Calculated properties

formula & case & method & remark & leaving-group distance d(Si–O_lg) at the attacked Si [Å] & Si–F distance (attacked atom to the molecule's F) [Å] & F(molecule)–H(transferred) distance [Å] & distance between the leaving O and the transferred H [Å] \\
\hline
amorphous La2Si2O7 & reaction Si-O + HF → Si-F + H-O of one molecule with one Si-O bond, at one 1.66 Å bond picked as typical, with the attacked Si bonded to 4 O, and the leaving O to 2 Si at an angle of 118° to the bond, at the transition state & r2SCAN+rVV10 & a learned potential made the glass; other bonds change too; the highest of 2 saddles; the attacked bond doesn't fully break & 1.75 & 2.30 & 2.15 & 1.01 \\